formula; system; functional; remark; result
SiH3SiHSiH3 adsorbed on Si-terminated CoSi2(111) precovered with 16.1 Si per nm²; 1.12 nm² cell; optB88-vdW//rev-vdW-DF2; the same calculation in rev-vdW-DF2 missed its lab check on clean surfaces; formation energy with SiH4(g) and H2(g) as reference states -0.95 eV
F2 adsorbed on Cl-terminated Ge(100)-(2×1) with one Cl per dimer atom; coverage 0.78 × 10¹⁴ cm⁻², molecular state; rev-vdW-DF2//r²SCAN+rVV10; "not checked against measurements; at best metastable, as a reacted form is lower in r2SCAN+rVV10"; adsorption energy E_ads (negative = exothermic) -0.13 eV
α-cristobalite SiO2(101) terminated by 4.9 non-geminal single silanol groups per nm²; "reaction O-MoCl4* + MeOH → O-MoCl3(OMe)* + HCl (co-reactant's ligand exchange; following O-H* + MoCl5 → O-MoCl4* + HCl; the grafted Mo is bonded to one O of the surface), lateral cell area of 1.63 nm²"; HSE06-D3(BJ)//r²SCAN+rVV10; not checked against measurements; "adsorption energy before reaction (negative if bound) -1.02 eV; reaction energy ΔE, separated reactants → separated products 0.22 eV; ΔE_rxn from the separated reactants to the separated products, at the most favourable site found -0.31 eV; reaction energy ΔE, separated reactants → adsorbed products (before desorption) -0.31 eV; E_des of the gaseous product 0.53 eV"
SiFI adsorbed on the Si-terminated C54 TiSi2(111) surface; -; optB88-vdW//rev-vdW-DF2; "the same calculation in rev-vdW-DF2 missed its lab check; some starts fell apart, so it may be short-lived"; energy of formation from HF(g), SiH4(g), HI(g) and H2(g) -2.49 eV